rev-vdW-DF2 gives COOH on Mo(321) with 9.0 preadsorbed CO per nm² (1.11 nm² surface supercell) (remark: the layer rearranges into a higher form than its reference, and a lower one may exist; the layer has a lower arrangement that the search missed; the search may have missed a lower arrangement of the layer) a closest O(ads)–Mo(surf) contact of 2.16 angstrom, a closest C(ads)–Mo(surf) contact of 2.15 angstrom, a d$_{max}$(O-C) within the adsorbate of 1.33 angstrom and a d(O–H) in the adsorbate of 1.00 angstrom.